DFT results

DFT-r2SCAN run on V2Mo3 in Fmmm finished: density of states within about 0.4 eV of the Fermi energy = 0.630 states/eV per atom, maximum zone-centre vibrational frequency of the computational cell = 307.7 cm-1